Calculated properties

r2SCAN+D3(BJ) run on HgCd3S3Se (R3m), on the lattice of HgZn3S3Se finished: calculated lowest direct band-gap energy E_dir = 0.970 eV
r2SCAN+SOC run on Ga2Se2Te (No. 109), +0.5% uniaxial strain parallel to [001] finished: calculated lowest direct band-gap energy E_dir = 1.969 eV
HSE06 run on Cd2Pb4Se5Te (No. 164) finished: calculated lowest direct band-gap energy E_dir = 0.927 eV
HISS run on 8H-zinc sulfide, (10-10) biaxial strain, ε = -3.6% finished: calculated lowest direct band-gap energy E_dir = 3.996 eV, strain energy = 24.06 meV/atom, average in-plane normal stress (+ tensile, − compressive) = -5.567 GPa [experiment: unstrained ZnS (8H, P63mc): band gap = 3.83 eV]